Task: estimate the DFT (LDA) result for CaZrN2 (R-3m) (on the lattice of SrZrN2).
Answer: calculated band gap 0.36 eV

Task: estimate the SevenNet-0 (machine-learned potential) result for La3Zn2Cd4 (C2/m).
Answer: energy of formation -0.36 eV per atom